| compound | space group | case | functional | remark | result | measured |
|---|---|---|---|---|---|---|
| Au5CuSn6 (10-10) surface | P-3m1, no. 164 | film 7.6 angstroms in thickness | optB88-vdW | doubtful: it includes the strain energy of another functional's geometry | surface formation energy 0.9 J/m² | - |
| MoRuP (10-10) surface | P-62m, no. 189 | film 5.2 angstroms in thickness | GGA-PBE | - | electron work function 4.2 eV | - |
| cubic strontium difluoride (311) surface | Fm-3m, no. 225 | film 13.9 angstroms in thickness | GGA-PBE | doubtful: the cell's symmetry or starting geometry may have kept it from a lower structure | ionization potential (IP) 6.8 eV | SrF2 (Fm-3m): ionisation energy = 10.96 eV (printed as work function, counted from valence band top) |
| Si3C | R-3m, no. 166 | - | GGA-PBEsol | - | density of states within about 0.4 eV of the Fermi energy 0.230 states/eV per atom | - |
| CdZn4S3Se2 | Cm, no. 8 | - | PET-OMat-S (machine-learned potential) | - | average volume per atom 23 Å3/atom | - |
| Tl3Cl2I (11-20) surface | P-6m2, no. 187 | film 9.2 angstroms in thickness | GGA-PBE | - | ionization potential (IP) 5.3 eV | - |
| ordered InSb0.5As0.5 | P-4m2, no. 115 | Sn-for-In substitution, 1 in every 16 substituted | GGA-PBEsol | doubtful | substitutional energy 0.3 eV | - |
| ordered WS0.5Se1.5 | P3m1, no. 156 | - | PBE+D3(BJ) | - | calculated widest DOS gap near the Fermi level EF 0.804 eV; calculated energy separation between the highest filled and lowest empty states 0.804 eV | - |
| TiNiSi2 | Pmm2, no. 25 | In-for-Si substitution (site 1 of 2), 1 in every 16 substituted | GGA-PBE | - | lattice constant a 3.757 Å; lattice constant b 3.935 Å; lattice parameter c 3.576 Å; mean dopant–neighbour distance over the 12 closest atoms 2.807 Å; volume change per atom 2.797 % | - |
| TaMnGe4 (100) surface | C2/m, no. 12 | film 4.1 angstroms in thickness | GGA-PBEsol | - | density of states within about 0.2 eV of the Fermi energy 0.799 states/eV per atom; spin polarization around the Fermi energy -5.43 %; maximum spin magnetic moment on a single atom 2.546 μB | - |
| B2 MgPd | - | neutral Mg-on-Pd antisite defect, 32-atom simulation cell, Mg-rich chemical potentials | MACE-MPA-0 (machine-learned potential) | - | defect formation energy 0.0 eV | - |
| wurtzite cadmium(II) sulfide (11-20) surface | P6_3mc, no. 186 | film 6.3 angstroms in thickness | r²SCAN | - | surface formation energy 0.5 J/m² | - |